Simulation summary

bare rutile SnO2(110), ordered monolayer of the thiol C18H38S (R-SH → RS* + H*, R = octadecyl, H* on a surface anion); optB88-vdW on rev-vdW-DF2 geometries (remark: not checked against measurements; sensitive to the slab's thickness; a small difference, which magnifies errors; at one density or more, the slab's gap closes, so charge may pass between its sides); differential reaction energy per molecule from 3.11 to 4.66 molecules/nm² (negative = favorable) -2.2 eV
the Σ27 (552)[1-10] symmetric tilt grain boundary in bcc W; r²SCAN (remark: this method missed its lab check); excess energy of the grain boundary per unit area 2.88 J/m2; interface excess volume per area 0.25 Å
α-quartz SiO2 (P3221), Ga on Si's site next to interstitial H, net spin 0 μB at charge 0 and 1 μB at charge -1; HISS (remark: it has rearranged away from the named sites; one charge is never the lowest (negative U); such values missed their lab check); Franck–Condon shift d_FC in charge state 0, from the geometry of charge state -1 3.00 eV
bare Cu(111) substrate, ordered monolayer of the phosphonic acid C12H27O3P (R-PO(OH)2 → RPO3H* + ½ H2, R = dodecyl), Γ = 3.64 molecules nm⁻², 1/cell; rev-vdW-DF2 (remark: this kind of calculation missed its lab check; such tilts were far too large); chain tilt angle from the surface normal 53 degrees